{"compound": "MgC2", "space_group": "P42/mnm", "system": "Bi substituting for Mg, 1 in 16", "method": "BLYP", "remark": "doubtful: it includes the strain energy of another functional's geometry", "substitution energy [eV]": 5.39}
{"compound": "Sc2Ge", "space_group": "P4/nmm", "system": "bismuth replacing germanium, 1 in 8", "method": "r2SCAN+SOC", "substitution energy [eV]": 0.44}
{"compound": "Au3Pd3Mg", "space_group": "P6_3/m", "system": "copper replacing palladium, 1 in 12", "method": "r2SCAN+SOC", "remark": "doubtful: it includes the strain energy of another functional's geometry", "substitution energy [eV]": 0.38}
{"compound": "SnSi4C5", "space_group": "P3m1", "system": "Ga substituting for Si (site 1 of 4), 1 in 16", "method": "MACE-MPA-0 (machine-learned potential)", "substitution energy [eV]": 1.13}
{"compound": "Cu2Y2Te", "space_group": "P-6m2", "system": "cobalt replacing copper (site 2 of 2), 1 in 12", "method": "r²SCAN", "substitution energy [eV]": 0.50}
{"compound": "zinc-blende indium(III) arsenide", "space_group": "F-43m", "system": "gold replacing indium, 1 in 16", "method": "WC", "remark": "doubtful: it includes the strain energy of another functional's geometry", "substitution energy [eV]": 1.24}
{"compound": "wadsleyite (dimagnesium silicate)", "space_group": "Imma", "system": "carbon replacing silicon, 1 in 8", "method": "MACE-MPA-0 (machine-learned potential)", "substitution energy [eV]": 5.81}
{"compound": "GaLiSi2O6 clinopyroxene", "space_group": "C2/c", "system": "antimony replacing silicon, 1 in 8", "method": "r2SCAN+D3(BJ)", "substitution energy [eV]": 7.01}